First-principles data

At the DFT (r2SCAN) level, HgPb₂SnTe₄ (space group No. 123) (remark: doubtful: it includes the strain energy of another functional's geometry) shows a total energy with respect to the P4mm-ordered phase of -0.801 meV per atom. At the PET-OMAD-S (machine-learned potential) level, Zr2CN (space group P4/mmm) (P4/mmm order with 22% unlike pairs) shows a total energy with respect to the P4mm-ordered phase of 19.51 meV per atom. At the PBE+D3(BJ) level, AgCd2CCl (space group Imma) (Ima2 order) (remark: doubtful: it includes the strain energy of another functional's geometry) shows a total energy with respect to the P4mm-ordered phase of -9.516 meV per atom.